## Bi2Rh2Y (010) surface (Pmmn), 9.5 Å thick film
TM results
remark: doubtful: it includes the strain energy of another functional's geometry
surface formation energy: 0.99 J m-2

## Ca2GeS4 (P21), As substituting for S (site 3 of 4), 1 in 16
rev-vdW-DF2 results
remark: doubtful
computed maximum bandgap in the neighbourhood of the Fermi energy: 1.165 eV

## Cu2Pd6Ge (10-10) surface (P-62m), 12.5 Å thick film
hybrid DFT (HSE06) results
DOS within ~0.2 eV of EF: 0.267 states/eV per atom

## AlBAs2 (100) surface (P-4m2), 16.4 Å thick film
DFT (r2SCAN) results
surface formation energy: 0.82 J m-2